Calculated properties

We ran r²SCAN + SOC on mobile holes (h⁺) in C1 Si7 (P-43m) (remark: The undoped crystal's own electrons and holes change the coefficient by 10 μV/K or more up to 10²⁰ per cm³ at 300 K, up to 10²⁰ at 600 K and up to 10²⁰ at 900 K, and the second set's often at heavier doping and lower temperature too. Those values hang on the overlap, and on giving electrons and holes the same relaxation time. r2SCAN can close a real gap. HSE06 gives these bands a gap of 0.20 eV) and found that its thermopower at room temperature for a doping level of 1e+18 cm⁻³ is 40 μV/K, its thermopower at room temperature for a doping level of 1e+19 cm⁻³ is 44 μV/K, its thermopower at room temperature for a doping level of 1e+20 cm⁻³ is 65 μV/K and its thermopower at room temperature for a doping level of 1e+21 cm⁻³ is 39 μV/K. We ran HSE06 + SOC on mobile holes (h⁺) in Pd1 Si1 Zr1 (Pnma) and found that its thermopower at room temperature for a doping level of 1e+18 cm⁻³ is -9 μV/K, its thermopower at room temperature for a doping level of 1e+19 cm⁻³ is -7 μV/K, its thermopower at room temperature for a doping level of 1e+20 cm⁻³ is 8 μV/K and its thermopower at room temperature for a doping level of 1e+21 cm⁻³ is 45 μV/K. We ran HSE06 + SOC on free carriers (electrons) in Ag1 Ba1 F6 In1 (P312) and found that its thermopower at room temperature for a doping level of 1e+18 cm⁻³ is -423 μV/K, its thermopower at room temperature for a doping level of 1e+19 cm⁻³ is -231 μV/K and its thermopower at room temperature for a doping level of 1e+20 cm⁻³ is -78 μV/K. When free carriers (electrons) in B1 S3 Sn1 (P2₁/c) is calculated with HSE06 + SOC, the thermopower at room temperature for a doping level of 1e+18 cm⁻³ is -491 μV/K, the thermopower at room temperature for a doping level of 1e+19 cm⁻³ is -296 μV/K, the thermopower at room temperature for a doping level of 1e+20 cm⁻³ is -123 μV/K and the thermopower at room temperature for a doping level of 1e+21 cm⁻³ is -40 μV/K.